Calculated properties

Within r2SCAN, tetragonal MnFe5Si2 (P4/mmm) is found to have an E_f of -0.17 eV atom⁻¹.
Zr3TeSe2 (P-6m2) was studied in r2SCAN, where its volume per atom equals 21.4 Å^3/atom.